DFT results

With PET-OMat-S (machine-learned potential), we obtain for trigonal CdZn2Se2Te (space group P3m1) a stiffness matrix element C44 of 18.57 GPa, a Hill-averaged Poisson ratio of 0.305, a longitudinal wave speed cL in a polycrystal of 3.675 km s⁻¹, a transverse elastic wave velocity in the polycrystal of 1.945 km s⁻¹ and an elastic Debye temperature θD of 214.1 K.

Calculations on hexagonal Ti2GeN (space group P6_3/mmc) with HSE06 yield a lowest optical-branch frequency at the BZ center (negative for an imaginary mode) of 98.20 cm⁻¹.

With HSE06, we obtain for DyAg3Ga2 (space group P6/mmm) (on the lattice of DyCu3Ga2) (remark: doubtful) a mean density of states in a window of roughly ±0.2 eV centred on EF of 0.865 states/eV per atom and a spin polarization near EF of -66.34 %.

Calculations on ZrMo2O8 (space group C2/c) (-1% uniaxial strain along [100]) with PBEsol yield a static dielectric constant of 13.6.

With r2SCAN+D3(BJ)-ATM+SOC, we obtain for rhombohedral NaLuPo2 (space group R-3m) a calculated bandgap of 0.52 eV.

With PBEsol, we obtain for trigonal LiCaZnF6 (space group P312) (same cell size and shape as LiSrZnF6) (remark: without LO-TO splitting) a highest-frequency Γ mode without LO–TO splitting of 409 cm⁻¹.

With SOGGA, we obtain for triclinic ZnInGaSe3Te (space group P1) (remark: doubtful: it includes the strain energy of another functional's geometry) an E_f of -0.47 eV atom⁻¹.

Calculations on orthorhombic WRuCoNi (space group Pmmm) (biaxial ε∥ = +1%, (001) plane) with rev-vdW-DF2 yield a total magnetic moment per atom of 0.17 μB/atom.

With r²SCAN, we obtain for tetragonal MgHgSnPbP4 (space group I-4) a cell volume per atom of 26.0 Å³/atom.

With r2SCAN+SOC, we obtain for tetragonal gadolinium fluorosulfide (space group P4/nmm) a largest on-site spin moment of 6.702 μ_B and a magnitude of the largest atomic orbital magnetic moment of 0.006 μ_B.

Calculations on tetragonal SrPt2GeAl (space group I-4m2) with HSE06 yield a stiffness matrix element C33 of 130.4 GPa, a stiffness matrix element C44 of 38.58 GPa, a Hill-averaged Poisson ratio of 0.371, a longitudinal wave speed cL in a polycrystal of 3.712 km s⁻¹, a transverse elastic wave velocity in the polycrystal of 1.681 km s⁻¹ and an elastic Debye temperature θD of 207.9 K.

Calculations on Sc2GaN3 (space group C2/c) (on the lattice of Sc2InN3) with LDA yield a calculated bandgap of 0.93 eV.